Q: What does r2SCAN ΔSCF on r2SCAN+rVV10 geometries give for a C atom (in C6H14N; bonded to H, N and 2 C; C-N 1.49 Å, C-C 1.53 to 1.54 Å) of the adsorbed product of the step SiH3(NiPr2) → SiH3* + NiPr2* on (110) surface of molybdenum with a 2×1 superstructure of oxygen in threefold hollows at half-monolayer coverage (adsorption density 0.89 nm⁻²) (remark: its lab check passed, but had no case like this; the product may have lower forms)?
A: The C 1s binding energy (referenced to the Fermi level, calibrated to one measured line) is 285.19 eV.

Q: What does r2SCAN ΔSCF on r2SCAN+rVV10 geometries give for a C atom (bonded to O and Co, and to Rh of the surface; one of 4 alike) of intact adsorbed dicobalt hexacarbonyl tert-butylacetylene on clean Rh(111) surface (adsorption density 1.01 nm⁻²) (remark: its lab check passed, but had no case like this; partly dissociated, with a bond stretched by over 18%; at best metastable, as a reacted form is lower)?
A: The C 1s binding energy (referenced to the Fermi level, calibrated to one measured line) is 285.43 eV.

Q: What does r2SCAN ΔSCF on r2SCAN+rVV10 geometries give for a C atom (bonded to H, 2 C and Ru; one of 9 alike) of intact adsorbed RuCp2 on bare Ge(100) slab with p(2×2) dimer buckling (adsorption density 0.78 nm⁻²) (remark: its lab check passed, but had no case like this; partly dissociated, with a bond stretched by over 18%)?
A: The EB(C 1s) (adsorbate-free surface E_vac = 0, calibrated to one experimental line) is 289.69 eV.

Task: estimate the PBEsol ΔSCF on r2SCAN+rVV10 geometries result for a C atom (bonded to 3 H and C; one of 4 alike) of intact adsorbed SiH3(NiPr2) on clean monoclinic ZrO₂(-111) surface (adsorption density 0.75 nm⁻²) (remark: its lab check passed, but had no case like this).
Answer: EB(C 1s) (adsorbate-free surface E_vac = 0, calibrated to one experimental line) 289.53 eV

Q: What does HSE06 ΔSCF on r2SCAN+rVV10 geometries give for a C atom (bonded to 2 F and C, and to O of the surface) of intact adsorbed hexafluorobutadiene on bare monoclinic HfO2(001) (coverage 0.95 per nm²) (remark: its lab check passed, but had no case like this; the surface is metastable, as it has a lower form; at best metastable, as a reacted form is lower; a bond of the surface opens; less sure, as electrons probably drifted into a level that the hole pulls down)?
A: The EB(C 1s) (adsorbate-free surface E_vac = 0, calibrated to one experimental line) is 297.02 eV.

Task: estimate the HSE06 ΔSCF on r2SCAN+rVV10 geometries result for a C atom (in C2H6In; bonded to 3 H and In; C-In 2.13 Å) of reacted InMe3 (split into C2H6In (on F and O) and CH3 (on Zn)) on fluorinated wurtzite ZnO(10-10), with 11.9 F per nm² (coverage 0.75 per nm²) (remark: its lab check passed, but had no case like this; the surface is metastable, as it has a lower form; other products may be lower).
Answer: EB(C 1s) (adsorbate-free surface E_vac = 0, calibrated to one experimental line) 290.05 eV

Task: estimate the PBEsol ΔSCF on r2SCAN+rVV10 geometries result for a C atom (in C2H5; bonded to 2 H and C, and to Si of the surface) of reacted ZnEt2 (split into C2H5Zn (on Ge) and C2H5 (on Si)) on bare Si0.5Ge0.5(100), with buckled dimers (p(2×2)) (coverage 0.82 per nm²) (remark: its lab check passed, but had no case like this; one random arrangement of the alloy; other products may be lower).
Answer: EB(C 1s) (adsorbate-free surface E_vac = 0, calibrated to one experimental line) 288.89 eV

Q: What does r2SCAN ΔSCF on r2SCAN+rVV10 geometries give for a C atom (in C9H17HfN2; bonded to 3 H and N; one of 4 alike) of reacted HfCp(NMe2)3 (split into C9H17FHfN2 (with F from the slab, with no bond to the surface) and C2H6N (on Si)) on F-terminated Si(100)-(2×1) (one F per dimer atom) (adsorption density 0.85 nm⁻²) (remark: its lab check passed, but had no case like this; other products may be lower)?
A: The EB(C 1s) (adsorbate-free surface E_vac = 0, calibrated to one experimental line) is 291.20 eV.

Task: estimate the PBEsol ΔSCF on r2SCAN+rVV10 geometries result for a C atom (in C11H10Co2O5; bonded to H, C and 2 Co) of the adsorbed product of the step CCTBA → CO* + C11H10Co2O5* (CCTBA dissociates at its Co-C bond) on clean Al(111) surface (adsorption density 0.91 nm⁻²) (remark: its lab check passed, but had no case like this; the product may have lower forms; a charge-transfer final state, so the main line may lie higher).
Answer: C 1s binding energy (referenced to the Fermi level, calibrated to one measured line) 284.40 eV

Q: What does HSE06 ΔSCF on r2SCAN+rVV10 geometries give for a C atom (in C2H6In; bonded to 3 H and In; C-In 2.18 Å) of the adsorbed product of the step O-H* + InMe3 → O-InMe2* + CH4 on hydroxylated bixbyite Y2O3(111), with 3.1 bridging OH per nm² (coverage 0.52 per nm²) (remark: its lab check passed, but had no case like this; the product may have lower forms)?
A: The EB(C 1s) (adsorbate-free surface E_vac = 0, calibrated to one experimental line) is 288.25 eV.

Q: What does PBEsol ΔSCF on r2SCAN+rVV10 geometries give for a C atom (bonded to O and 2 C, and to O of the surface) of intact adsorbed hexafluoroacetylacetone (enol) on clean Cu₂O(111) surface (adsorption density 0.81 nm⁻²) (remark: its lab check passed, but had no case like this; another termination may be more stable; the surface is metastable, as it has a lower form; includes a rearrangement of the slab; at best metastable, as a reacted form is lower; less sure, as electrons probably drifted into a level that the hole pulls down)?
A: The EB(C 1s) (adsorbate-free surface E_vac = 0, calibrated to one experimental line) is 293.31 eV.

Q: What does r2SCAN ΔSCF on r2SCAN+rVV10 geometries give for a C atom (bonded to 3 C) of intact adsorbed Ru(EtCp)2 on clean c-TaN(100) with a distorted structure (adsorption density 0.65 nm⁻²) (remark: its lab check passed, but had no case like this; the thin slab distorts; the surface is metastable, as it has a lower form; a lower magnetic state wasn't used; partly dissociated, with a bond stretched by over 18%; the slab is probably too thin, so it may be 0.4 eV off; a bond of the surface opens)?
A: The C 1s binding energy (referenced to the Fermi level, calibrated to one measured line) is 284.19 eV.

Q: What does r2SCAN ΔSCF on r2SCAN+rVV10 geometries give for a C atom (bonded to H, C and N; one of 2 alike) of intact adsorbed 1,3-dimethylimidazol-2-ylidene on hydroxylated anatase TiO2(001), with 4.7 terminal OH per nm² (coverage 0.78 per nm²) (remark: the real surface's full reconstruction is left out; at best metastable, as a reacted form is lower)?
A: The EB(C 1s) (adsorbate-free surface E_vac = 0, calibrated to one experimental line) is 291.40 eV.

Q: What does HSE06 ΔSCF on r2SCAN+rVV10 geometries give for a C atom (bonded to 2 H and C, and to N of the surface) of intact adsorbed C2H4 on β-Si₃N₄ (0001) surface without adsorbates (adsorption density 0.67 nm⁻²) (remark: its lab check passed, but had no case like this; the surface is metastable, as it has a lower form)?
A: The EB(C 1s) (adsorbate-free surface E_vac = 0, calibrated to one experimental line) is 291.48 eV.

Task: estimate the HSE06 ΔSCF on r2SCAN+rVV10 geometries result for a C atom (bonded to 2 F and C; C-F 1.30 Å, C-C 1.34 Å) of intact adsorbed hexafluorobutadiene on am-Al₂O₃ with a surface F concentration of 7.2 at./nm² (adsorption density 0.90 nm⁻²) (remark: its lab check passed, but had no case like this; one small patch, and a learned potential made the glass; the surface is metastable, as it has a lower form).
Answer: EB(C 1s) (adsorbate-free surface E_vac = 0, calibrated to one experimental line) 296.62 eV

Task: estimate the PBEsol ΔSCF on r2SCAN+rVV10 geometries result for a C atom (in C2H4; bonded to 2 H and C, and to Ir of the surface; one of 2 alike) of the adsorbed product of the step Et* → CH2=CH2* + H* (earlier: Et is adsorbed alone) on clean Ir(111) surface (adsorption density 0.98 nm⁻²) (remark: the product may have lower forms).
Answer: C 1s binding energy (referenced to the Fermi level, calibrated to one measured line) 283.12 eV

Task: estimate the RPBE ΔSCF on r2SCAN+rVV10 geometries result for a C atom (in C2H4; bonded to 2 H and C, and to Cu of the surface; one of 2 alike) of the adsorbed product of the step Et* → CH2=CH2* + H* (earlier: Et is adsorbed alone) on clean Cu(111) surface (adsorption density 1.14 nm⁻²) (remark: the product may have lower forms).
Answer: C 1s binding energy (referenced to the Fermi level, calibrated to one measured line) 284.00 eV

Q: What does r2SCAN ΔSCF on r2SCAN+rVV10 geometries give for a C atom (bonded to H and 2 C; C-C 1.38 to 1.45 Å) of intact adsorbed Pt(MeCp)Me3 on amorphous InGaZnO₄ with 6.9 OH groups/nm² (adsorption density 0.86 nm⁻²) (remark: its lab check passed, but had no case like this; one small patch, and a learned potential made the glass; the surface is metastable, as it has a lower form; partly dissociated, with a bond stretched by over 18%; a bond of the surface opens)?
A: The EB(C 1s) (adsorbate-free surface E_vac = 0, calibrated to one experimental line) is 288.62 eV.

Task: estimate the PBEsol ΔSCF on r2SCAN+rVV10 geometries result for a C atom (in CH3O; bonded to 3 H and O) of reacted MeOH (split into CH3O (on Ti) and H (on Ti)) on clean Ti(0001) surface (adsorption density 0.84 nm⁻²) (remark: its lab check passed, but had no case like this; other products may be lower).
Answer: C 1s binding energy (referenced to the Fermi level, calibrated to one measured line) 286.34 eV

Task: estimate the HSE06 ΔSCF on r2SCAN+rVV10 geometries result for a C atom (in C2H5Zn; bonded to 3 H and C) of the adsorbed product of the step C-H* + ZnEt2 → C-ZnEt* + C2H6 on diamond(111), with one H on each top C atom (coverage 1.14 per nm²) (remark: its lab check passed, but had no case like this; the product may have lower forms).
Answer: EB(C 1s) (adsorbate-free surface E_vac = 0, calibrated to one experimental line) 289.07 eV and carbon 1s core-electron binding energy shift (ΔCEBE) from the same level in the substrate 0.84 eV

Task: estimate the r2SCAN ΔSCF on r2SCAN+rVV10 geometries result for a C atom (bonded to N and 4 Ti of the surface) of reacted CF (split into C (on N and Ti) and F (on Ti)) on clean TiN(100) surface (adsorption density 0.86 nm⁻²) (remark: its lab check passed, but had no case like this; other products may be lower).
Answer: C 1s binding energy (referenced to the Fermi level, calibrated to one measured line) 283.26 eV

Q: What does HSE06 ΔSCF on r2SCAN+rVV10 geometries give for a C atom (in C2H6Al; bonded to 3 H and Al; one of 2 alike) of reacted AlMe3 (split into C2H6AlCl (with Cl from the slab, with no bond to the surface) and CH3 (on Si)) on α-cristobalite-type SiO₂(101) with a surface chlorine concentration of 4.9 × 10¹⁸ atoms m⁻² (adsorption density 0.61 nm⁻²) (remark: its lab check passed, but had no case like this; other products may be lower)?
A: The EB(C 1s) (adsorbate-free surface E_vac = 0, calibrated to one experimental line) is 289.06 eV.

Q: What does r2SCAN ΔSCF on r2SCAN+rVV10 geometries give for a C atom (in C2H6In; bonded to 3 H and In; one of 2 alike) of the adsorbed product of the step O-H* + InMe3 → O-InMe2* + CH4 on AlN(10-10) with one OH on each surface Al atom and one H on each surface N atom (adsorption density 1.08 nm⁻²) (remark: its lab check passed, but had no case like this; the surface is metastable, as it has a lower form; the product may have lower forms)?
A: The EB(C 1s) (adsorbate-free surface E_vac = 0, calibrated to one experimental line) is 288.55 eV.

Q: What does r2SCAN ΔSCF on r2SCAN+rVV10 geometries give for a C atom (bonded to O and Cr; one of 3 alike) of intact adsorbed Cr(CO)6 on O-precovered Ru(0001) (0.25 ML, hcp sites, 2×2) (adsorption density 0.99 nm⁻²) (remark: its lab check passed, but had no case like this; at best metastable, as a reacted form is lower)?
A: The C 1s binding energy (referenced to the Fermi level, calibrated to one measured line) is 286.24 eV.

Task: estimate the HSE06 ΔSCF on r2SCAN+rVV10 geometries result for a C atom (in CH3O3S; bonded to 3 H and S) of the adsorbed product of the step OH* + MeSO3H → O3SMe* + H2O on hydroxylated rutile SnO₂(110) slab, 4.7 terminal OH and 4.7 μ-OH per nm² (adsorption density 0.78 nm⁻²) (remark: its lab check passed, but had no case like this; the product may have lower forms).
Answer: EB(C 1s) (adsorbate-free surface E_vac = 0, calibrated to one experimental line) 290.77 eV

Task: estimate the RPBE ΔSCF on r2SCAN+rVV10 geometries result for a C atom (in C3H9Si; bonded to 3 H and Si; one of 2 alike) of the adsorbed product of the step SiMe3(NMe2) → SiMe3* + NMe2* on bare Re(0001) (coverage 0.95 per nm²) (remark: its lab check passed, but had no case like this; the product may have lower forms).
Answer: C 1s binding energy (referenced to the Fermi level, calibrated to one measured line) 283.76 eV

Task: estimate the r2SCAN ΔSCF on r2SCAN+rVV10 geometries result for a C atom (in C5H5; bonded to H and 2 C, and to 2 Ta of the surface; one of 4 alike) of the adsorbed product of the step RuCp2 → Ru(C5H5)* + C5H5* on bare Ta(110) (coverage 0.81 per nm²) (remark: its lab check passed, but had no case like this; the product may have lower forms).
Answer: C 1s binding energy (referenced to the Fermi level, calibrated to one measured line) 284.06 eV

Task: estimate the RPBE ΔSCF on r2SCAN+rVV10 geometries result for a C atom (bonded to 3 H and Al, and to W of the surface) of intact adsorbed AlMe2(OiPr) on clean W(110) surface (adsorption density 0.88 nm⁻²) (remark: its lab check passed, but had no case like this; at best metastable, as a reacted form is lower).
Answer: C 1s binding energy (referenced to the Fermi level, calibrated to one measured line) 283.48 eV

Task: estimate the r2SCAN ΔSCF on r2SCAN+rVV10 geometries result for a C atom (in C2H6InO; bonded to 3 H and In) of the adsorbed product of the step O-InMe2* + H2O2 → O-InMe(OMe)* + H2O (earlier: InMe3 binds at O-H and loses Me as CH4) on hydroxylated bixbyite In₂O₃(111) surface with 3.4 bridging OH groups per nm² (adsorption density 0.56 nm⁻²) (remark: its lab check passed, but had no case like this; the product may have lower forms).
Answer: EB(C 1s) (adsorbate-free surface E_vac = 0, calibrated to one experimental line) 288.73 eV